Computed values

Task: estimate the r2SCAN meta-GGA result for Y4LuP5 [I4/m] (+3% biaxial strain in the (001) plane, other dimensions held).
Answer: nearest-neighbor distance averaged over all atoms 2.826 Å, minimum first-shell coordination distance d_min of P 2.826 Å and longest P–neighbour distance in the first coordination sphere 2.938 Å

Task: estimate the HSE06 hybrid DFT result for monoclinic BaLaNiSbO₆ [Cm] (under 4 GPa).
Answer: calculated electronic band gap 4.09 eV

Task: estimate the HSE06 hybrid DFT result for cubic ZrAuCuIn [F4̄3m] (constrained to the ZrRhCuIn lattice).
Answer: calculated electronic band gap 0.00 eV

Task: estimate the rev-vdW-DF2 result for CuInF4 [P-43m] (at 4 GPa).
Answer: calculated electronic band gap 0.00 eV

Task: estimate the DFT (PBEsol) result for monoclinic MnCrSi₂ [P2₁].
Answer: total magnetic moment per atom 0.39 μ_B/atom

Q: What does r2SCAN meta-GGA give for tetragonal MgCdCu₂Te₄ [I4̄m2]?
A: The ΔE_f is -0.25 eV per atom.

Q: What does DFT (PBEsol) give for cubic ZrCu₄Mg [F4̄3m]?
A: The ΔE_f is -0.16 eV per atom.

Task: estimate the HSE06 hybrid DFT result for orthorhombic Ba₂Pd₃SiZn₄ [C222].
Answer: ΔE_f -0.48 eV per atom

Task: estimate the HSEsol result for trigonal GePb₈C₃ [P3m1].
Answer: density of electronic states g(E) within roughly 0.4 eV on either side of the Fermi level 0.336 states/eV per atom

Task: estimate the r2SCAN+D3(BJ) result for monoclinic scandium oxyiodide [C2/m] ((100)-plane biaxial strain: -2%).
Answer: m_e* 1.53 m0

Task: estimate the HSE06 hybrid DFT result for InAlO3 [Pm-3m] (remark: doubtful).
Answer: density of electronic states g(E) within roughly 0.2 eV on either side of the Fermi level 0.126 states/eV per atom

Task: estimate the r2SCAN meta-GGA result for orthorhombic Fe₃Se [Cmcm].
Answer: bulk modulus K 99 GPa

Task: estimate the r2SCAN meta-GGA result for tetragonal Cr₄TlGa [P4/nmm] (remark: doubtful: the cells may be in different spin or electronic states, so their differences needn't come from the stated change).
Answer: density ρ 9.197 g/cm3, nearest-neighbor distance averaged over all atoms 2.578 Å, lattice constant a 3.099 Å, unit-cell parameter c 18.13 Å and average nearest-neighbor distance at the 14-coordinate Tl site 2.962 Å

Q: What does HSE06 hybrid DFT give for cubic BaCaRuAlO₆ [F4̄3m] (remark: not the ground state)?
A: The cell volume per atom is 11.5 Å³/atom.

Q: What does HSE06 hybrid DFT give for orthorhombic YTaN₂O [Pmc2₁]?
A: The cell volume per atom is 13.0 Å³/atom.

Task: estimate the MACE-MPA-0 (machine-learned potential) result for tetragonal Sc₃Zn₄ [I4/mmm].
Answer: second-order elastic constant C44 49.95 GPa, ν (Hill average) 0.270, speed of sound (longitudinal, polycrystalline) 4.703 km/s, shear sound speed (polycrystalline) 2.639 km/s and θ_D from the mean sound velocity 331.7 K

Q: What does rev-vdW-DF2 give for monoclinic SrVI₄ [P2/m]?
A: The cell volume per atom is 37.6 Å³/atom.

Q: What does r2SCAN+rVV10 give for PtTaF6 [C2/m]?
A: The calculated electronic band gap is 0.00 eV.

Q: What does DFT (PBEsol) give for cubic TaRu₇ [Fm3̄m]?
A: The ΔE_f is -0.03 eV per atom.

Task: estimate the MACE-MPA-0 (machine-learned potential) result for orthorhombic TiRhCoCu [Pmmm] (remark: without LO-TO splitting).
Answer: ω_max(Γ) 255 1/cm

Q: What does PET-OMAD-S (machine-learned potential) give for cubic Cs₂SiH₆ [Fm3̄m]?
A: The Voigt–Reuss–Hill shear modulus is 8.01 GPa, the Hill Young's modulus E_H is 20.65 GPa, the second-order elastic constant C11 is 26.15 GPa, the second-order elastic constant C12 is 11.30 GPa, the second-order elastic constant C44 is 8.43 GPa and the ν (Hill average) is 0.288.

Q: What does r2SCAN meta-GGA give for tetragonal ZrPt₅Ag₂ [I4/mmm]?
A: The density of electronic states g(E) within roughly 0.2 eV on either side of the Fermi level is 0.596 states/eV per atom.

Q: What does MACE-MPA-0 (machine-learned potential) give for tetragonal Zr₄Pd₅In [P4/mmm] (+2% [110] uniaxial strain)?
A: The cell volume per atom is 19.0 Å³/atom.

Q: What does r2SCAN meta-GGA give for Fe5Al4Ge [P4/mmm] (remark: doubtful)?
A: The ΔE_f is -0.08 eV per atom.